Calculated properties

crystal	system	functional	remark	stable charge state across the band gap of monolayer MoS₂ [e]
N vacancy near the h-BN/monolayer MoS₂ interface	1.8 Å into the h-BN from interface 1	TASK	one site in one model; shallow levels aren't counted; includes a wider rearrangement of the stack	1
O dangling bond (backed by three Hf) with added H near the interface of amorphous HfO2 on monolayer MoS2	in the amorphous HfO₂, 1.5 Å away from interface 2	HISS	one site in one model; shallow levels aren't counted; a lower structure may be missing	0.00
an O vacancy near the interface of amorphous Al2O3 on monolayer MoS2	1.5 Å into the amorphous Al2O3 from interface 1	TASK	one site in one model; shallow levels aren't counted; includes a wider rearrangement of the stack; a lower structure may be missing	2